We ran r2SCAN+rVV10 on rescaled rev-vdW-DF2 geometries on one P atom filling a single Ir vacancy 0.8 Å beneath the Si-terminated (011) facet of IrSi (b < a < c setting, P relaxes off-site) (remark: the same calculation in rev-vdW-DF2 missed its lab check on pure metals; metastable, as the impurity lies lower away from the site) and found that its P-on-Ir defect formation energy E_f (chemical potentials: gas-phase PH₃ − 3/2 H₂ for P, elemental solid for Ir) is 1.06 eV.
We ran BEEF-vdW on rescaled rev-vdW-DF2 geometries on F in place of one Si atom 2.3 Å below the Mo/Si-terminated tetragonal MoSi2(110) surface (remark: the same calculation in rev-vdW-DF2 missed its lab check on pure metals) and found that its substitution energy of F for Si (F referenced to gas-phase HF minus ½ H₂, Si to solid Si) is 3.52 eV and its energy change on moving the impurity to this site from an equivalent site 4.5 Å below the surface is 0.04 eV.
When Ni in place of one Si atom 4.2 Å below the Si-terminated MnP-type RhSi(011) surface (axes b < a < c) is calculated with r2SCAN+rVV10 on rescaled rev-vdW-DF2 geometries (remark: the same calculation in rev-vdW-DF2 missed its lab check on pure metals), the substitutional formation energy referenced to ferromagnetic solid Ni and to solid Si is 2.88 eV.
When F in place of one Ti atom 2.2 Å below the TiN(100) surface (optimized geometry has F off its nominal site) is calculated with rev-vdW-DF2 (remark: this method missed its lab check on pure metals; metastable, as a structure with a displaced host atom lies lower), the substitution energy of F for Ti (F referenced to gas-phase HF minus ½ H₂, Ti to solid Ti) is 5.58 eV.
We ran RPBE on rescaled rev-vdW-DF2 geometries on O in place of one Si atom 4.4 Å below the Si-terminated tetragonal WSi2(112) surface (O relaxes off the site) (remark: the same calculation in rev-vdW-DF2 missed its lab check on pure metals) and found that its substitution energy of O for Si (O referenced to gas-phase H₂O minus H₂, Si to solid Si) is 3.78 eV.
When the Si-terminated TaSi₂(10-12) surface with one Si atom at 4.2 Å depth replaced by Ti is calculated with rev-vdW-DF2 (remark: this method missed its lab check on pure metals), the ΔE_sub (Ti from Ti(s), Si to Si(s)) is 0.92 eV.
We ran rev-vdW-DF2 on the Al-terminated Al₃Ta(110) surface with one Al atom at 4.0 Å depth replaced by Ni (remark: this method missed its lab check on pure metals) and found that its substitutional formation energy referenced to ferromagnetic solid Ni and to solid Al is 0.62 eV.
We ran r2SCAN+rVV10 on rescaled rev-vdW-DF2 geometries on one Cl atom filling a single Mo vacancy 4.1 Å beneath the Si-terminated (110) facet of Mo₃Si (remark: the same calculation in rev-vdW-DF2 missed its lab check on pure metals) and found that its substitution energy of Cl for Mo (Cl referenced to gas-phase HCl minus ½ H₂, Mo to solid Mo) is 4.63 eV.